First-principles data

We ran r²SCAN molecular dynamics on the recoil ejection of W from the surface of clean W(110) surface after addition of 4.7 H/nm² (kick along the outward normal to the W atom, which has 10 W-W and 2 W-H bonds to the surface and lies 1.11 Å below the highest atom, 0.85 nm² cell at 0 K, one trajectory after a recoil of 11.54 eV) and found that its force pulling the W back (at 16.19 fs) is 3.51 eV/Å, its force pulling the W back (at 31.59 fs) is 3.23 eV/Å, its force pulling the W back (at 49.19 fs) is 3.69 eV/Å, its force pulling the W back (at 68.99 fs) is 3.72 eV/Å, its force pulling the W back (at 93.19 fs) is 2.91 eV/Å and its force pulling the W back (at 123.84 fs) is 1.99 eV/Å.